Computed values

* elementary step CH3CH2I* → CH3CHI* + H* on the Ir(111) surface precovered by 2.5 Me-amd nm⁻², 1.61 nm² cell, Me-amd: N,N'-dimethylacetamidinate: rev-vdW-DF2 (remark: this method missed its lab check on clean surfaces' barriers; any barrier to entering the layer is left out) energy of the transition state relative to the gas-phase reactant 0.30 eV
* 4H-silicon carbide, boron replacing silicon neighboring fluorine replacing carbon, 4H polytype, charge +1, spin 1/2, on the hexagonal site of Si and the quasi-cubic site of C, about C1 symmetry, nucleus: Si with 3 C at 1.84 to 1.85 Å, with the most spin: DFT-HSE06 (remark: this charge is never the stable one; the isotropic part lacks core polarization) principal ²⁹Si hyperfine value (smallest in size) -208 MHz, principal ²⁹Si hyperfine value (middle in size) -208 MHz, principal ²⁹Si hyperfine value (largest in size) -384 MHz